First-principles data

r2SCAN gives tetragonal Al2ZnGeN4 (I-42m) a lattice thermal conductivity along a at 300 K by the Boltzmann equation in r2SCAN of 81.78 W/(m K), a lattice thermal conductivity along b at 300 K by the Boltzmann equation in r2SCAN of 81.78 W/(m K), a lattice thermal conductivity along c at 300 K by the Boltzmann equation in r2SCAN of 73.56 W/(m K), a free path beyond which half of the heat is carried at 300 K by the Boltzmann equation in r2SCAN of 333.9 nm, a mean lattice thermal conductivity with one isotope of each element at 300 K by the Boltzmann equation in r2SCAN of 86.57 W/(m K) and a share of the heat-carrying phonons' scattering that is by four-phonon collisions at 300 K by the Boltzmann equation in r2SCAN of 3.0 %.